Computed values

transition state of the gas-phase protolysis Co(EtCp)2 + HI → Co(EtCp)I + EtCpH, doublet path, step 1 of 2; EtCpH: 1-ethylcyclopentadiene | ωB97X-D3(BJ) | Co–C distance (bond broken in the reaction): 2.07 angstrom | MBO of the Co–C bond that breaks in the reaction: 2.13 | H–I distance (bond broken in the reaction): 1.95 angstrom | MBO of the H–I bond that breaks in the reaction: 0.55 | Co–I separation for the bond created by the reaction: 3.99 angstrom | MBO(Co–I) for the bond formed during the reaction: 0.07